DFT results

crystal	space group	case	functional	result
Ba2LaTaO6	C2/m	-1% biaxial strain in the (001) plane	PET-OMAD-S (machine-learned potential)	strain energy 1.248 meV/atom; mean biaxial stress (tension positive) -1.248 GPa
monoclinic ZrTiZn10	C2/m	-	PET-OMat-S (machine-learned potential)	polycrystalline shear modulus in the Voigt-Reuss-Hill approximation 47.78 GPa; Hill Young's modulus E_H 121.3 GPa; maximum zone-centre vibrational frequency of the computational cell 241.9 cm-1; mixing enthalpy with respect to Cmmm ZrZn5 and Cmmm TiZn5 6.061 meV/atom; Poisson's ratio (Hill) 0.270; longitudinal acoustic velocity (polycrystalline average) 4.645 km/s